Calculated properties

r²SCAN gives the CaBi₂Ta₂O₉(103) surface (I4/mmm, no. 139) (remark: perhaps lowered by a distortion) a surface energy per unit area of 1.0 J/m2.
r²SCAN gives SrPtSn (Pnma) a total magnetic moment per atom of 0.0 μB per atom.
r2SCAN's bands fitted to HSE06's (with spin-orbit coupling) gives Y₃GaS₆ (Cmc2₁, no. 36) an input bandgap (HSE06+SOC) of 3.05 eV.
r²SCAN predicts that the YIr₂B₂C(110) surface (I4/mmm, no. 139) has a work function Φ of 4.1 eV.
HSE06, on the structure from r2SCAN+U, of the electrons alone, at long wavelengths predicts that NaMnVO₄ (Pnma, no. 62) has a RI of 1.947 and a birefringence of 0.075.
HSE gives SrS₃ (Aea2, no. 41) a calculated energy band gap of 2.0 eV.
r²SCAN predicts that CaPdGa (Pnma) (spin-orbit: if heavy) has an electrical resistivity of a square nanowire 8 nm wide at 300 K (r2SCAN, with any SOC correction) of 35.2 μΩ-cm.
Meep, on r2SCAN predicts that HfTe₅ (Cmcm, no. 63) has an extinction ratio of the wire grid at 365 nm of 22.0 dB and a wire-grid transmittance T at λ = 365 nm of 66 %.
GGA-PBEsol predicts that Zr₅Ga₄ (P6₃/mcm, no. 193) has a total magnetic moment per atom of 0.0 μB per atom.
r2SCAN, from the optical spectrum gives Sc5TaC4 (C2/m) a plasma frequency of the Drude term of 1.87 eV.
r²SCAN predicts that the Y₂GeO₅(101̄) surface (C2/c, no. 15) has an E_vac − E_VBM of 7.2 eV.
r2SCAN+U gives Mg₃₀ZnMnO₃₂ (P4/mmm, no. 123) a phonon mean free path at 50% cumulative lattice thermal conductivity at 300 K (BTE, r2SCAN+U) of 223.0 nm and a four-phonon contribution to the total scattering rate of heat-carrying phonons at 300 K (BTE, r2SCAN+U) of 5.0 %.